| compound | system | theory | result |
|---|---|---|---|
| gaseous IrCp(CO)(NCMe)⁺ | doublet, cation of: (acetonitrile)(carbonyl)(cyclopentadienyl)iridium | ωB97X-D3(BJ) | Hirshfeld N_α − N_β for the carbonyl ligand 0.10; Hirshfeld spin population on the acetonitrile ligand 0.07 |
| gaseous Co(C2Me2)(CO)(NO)⁻ | doublet, anion of: (2-butyne)(carbonyl)(nitrosyl)cobalt | ωB97X-D3(BJ) | Hirshfeld N_α − N_β for the carbonyl ligand -0.10; Hirshfeld spin population on the nitrosyl ligand 0.17 |
| gaseous CoCp(CO)(PH3)⁺ | doublet, cation of: carbonyl(cyclopentadienyl)(phosphine)cobalt | ωB97X-D3(BJ) | Hirshfeld N_α − N_β for the carbonyl ligand 0.01; PH3 ligand spin population (Hirshfeld) 0.01 |
| gaseous RhCp(CO)(N2)⁺ | doublet, cation of: carbonyl(cyclopentadienyl)(dinitrogen)rhodium | ωB97X-D3(BJ) | Hirshfeld N_α − N_β for the carbonyl ligand 0.06; Hirshfeld spin population on the dinitrogen ligand 0.04 |
| gaseous IrCp(CO)(PH3)⁺ | doublet, cation of: carbonyl(cyclopentadienyl)(phosphine)iridium | ωB97X-D3(BJ) | Hirshfeld N_α − N_β for the carbonyl ligand 0.10; PH3 ligand spin population (Hirshfeld) 0.07 |
| gaseous RhCp(CO)(PH3)⁺ | doublet, cation of: carbonyl(cyclopentadienyl)(phosphine)rhodium | ωB97X-D3(BJ) | Hirshfeld N_α − N_β for the carbonyl ligand 0.06; PH3 ligand spin population (Hirshfeld) 0.04 |